First-principles data

Crystal; Symmetry; Case; Functional; Remark; Result
purple plague (AuAl2); -; -; DFT-LDA; -; "density of electronic states g(E) within roughly 0.2 eV on either side of the Fermi level 0.302 states/eV per atom; average v_F 10.92 10⁵ m/s"
nickel germanide Ni7Ge; P-6m2, no. 187; (0001) in-plane biaxial strain of +3.6%; HSE06 hybrid DFT; doubtful: the cell isn't fully relaxed; "density of electronic states g(E) within roughly 0.2 eV on either side of the Fermi level 0.334 states/eV per atom; spin polarisation near the Fermi level -41.62 %; maximum atom-resolved spin moment 1.018 μ_B; strain energy E_s 104.7 meV atom⁻¹; mean in-plane normal stress in the tension-positive convention 8.086 GPa"
Ni-Co-Al compound Ni4CoAl5; P4/mmm, no. 123; -; r2SCAN+rVV10; -; density of electronic states g(E) within roughly 0.2 eV on either side of the Fermi level 0.442 states/eV per atom
V-W compound V2W7; P-3m1, no. 164; -; BLYP; -; density of electronic states g(E) within roughly 0.2 eV on either side of the Fermi level 0.434 states/eV per atom
Nb2Ru3; I4/mmm; -; rMS-RPBEl; -; density of electronic states g(E) within roughly 0.2 eV on either side of the Fermi level 0.658 states/eV per atom
magnesium iron oxide MgFe3O4; Pm-3m, no. 221; two-up, one-down spin sequence; WC; -; "density of electronic states g(E) within roughly 0.2 eV on either side of the Fermi level 1.178 states/eV per atom; spin polarisation near the Fermi level -7.34 %; maximum atom-resolved spin moment 3.360 μ_B; total energy with respect to the ferromagnetically initialised state 188.8 meV per Fe atom"
NbPt3; Pmmn; -0.5% biaxial strain in the (100) plane; GGA-PBEsol; -; "density of electronic states g(E) within roughly 0.2 eV on either side of the Fermi level 0.602 states/eV per atom; strain energy E_s 1.311 meV atom⁻¹; mean in-plane normal stress in the tension-positive convention -2.596 GPa"
V-Nb-W-Ru compound VNbWRu3; P4mm, no. 99; (001) in-plane biaxial strain of +0.8%; OFR2; -; density of electronic states g(E) within roughly 0.2 eV on either side of the Fermi level 0.911 states/eV per atom
Mn-Pt-Pd-Ni compound Mn2Pt2PdNi; P4mm, no. 99; -; GGA-PBEsol; -; "density of electronic states g(E) within roughly 0.2 eV on either side of the Fermi level 1.143 states/eV per atom; spin polarisation near the Fermi level 20.01 %; maximum atom-resolved spin moment 3.669 μ_B; magnetocrystalline anisotropy per atom (positive favours an easy axis over an easy plane) 0.513 meV atom⁻¹; MCA energy density (+ easy axis, − easy plane) 5.999 MJ/m³; local orbital moment on the most magnetic species 0.037 μ_B"
titanium molybdenum nitride TiMoN2; P63/mmc, no. 194; -; GGA-PBEsol; -; "density of electronic states g(E) within roughly 0.2 eV on either side of the Fermi level 0.408 states/eV per atom; Voigt–Reuss–Hill shear modulus 211.0 GPa; modulus of elasticity (Hill average) 522.5 GPa; C11 559.3 GPa; C12 222.2 GPa; C13 173.5 GPa"
bcc hafnium; -; -; DFT-LDA; -; "density of electronic states g(E) within roughly 0.2 eV on either side of the Fermi level 1.893 states/eV per atom; average v_F 4.015 10⁵ m/s"
ordered Ta0.375Nb0.625; R32, no. 155; -; LAK; -; density of electronic states g(E) within roughly 0.2 eV on either side of the Fermi level 0.934 states/eV per atom